Calculated properties

[r2SCAN meta-GGA] Y2Th2UO10 (R-3m): total magnetic moment per atom = 0.00 μ_B/atom
[r2SCAN meta-GGA] Na2Li8O5 (P4/nmm, No. 129): total magnetic moment per atom = 0.00 μ_B/atom
[r2SCAN+U+rVV10] MoB2O6 (P21, No. 4): total magnetic moment per atom = 0.00 μ_B/atom
[r2SCAN meta-GGA] Hf3Cd4B4 (R-3m, No. 166): total magnetic moment per atom = 0.00 μ_B/atom